Simulation summary

Formula & Symmetry & System & Method & Calculated E$_g$ [eV] \\
\hline
IrIn$_2$ & I4/mcm & (100) facet, thickness t = 12.8 Å & DFT (r2SCAN) & 0.0 \\